DFT results

When Na6OTe2 [Fm-3m, #225] is calculated with r²SCAN+rVV10, the crystal density is 3.11 g/cm³, the formation energy with respect to competing phases is 62 meV/atom and the cohesive energy is 2.76 eV/atom.

When the (11-1) surface of Ti3SnO8 [P2] is calculated with DFT (r2SCAN), the surface energy σ is 1.2 J/m².

We ran DFT (r2SCAN) on a (01-12) slab of Mn5Co2 [R-3m, #166] and found that its WF is 3.8 eV.

We ran DFT (r2SCAN) on Ti3Ni4As4 [P-43m, #215] and found that its elastic shear modulus is 73 GPa and its modulus of elasticity is 188 GPa.

We ran DFT (r2SCAN) on ScTi3N4 [R-3m, #166] and found that its Allen-Dynes logarithmic average frequency ωln calculated with the r2SCAN functional is 34.4 meV, its clean-limit London penetration depth (r2SCAN) is 45 nm, its ξ0 (clean limit, r2SCAN) is 84 nm, its r2SCAN superconducting gap anisotropy on the Fermi surface is 38 % and its twice the first moment of the Eliashberg function α²F(ω) in r2SCAN is 1102 meV².

When HfCo2B2 [I4/mmm, #139] is calculated with DFT (r2SCAN), the heat of formation is -0.6 eV/atom.

We ran DFT (r2SCAN) on Th2RuSi3 [Imm2] and found that its elastic shear modulus is 54 GPa and its modulus of elasticity is 143 GPa.

When the (01-12) surface of Co2Al [P-3m1] is calculated with DFT (r2SCAN), the surface energy σ is 2.2 J/m².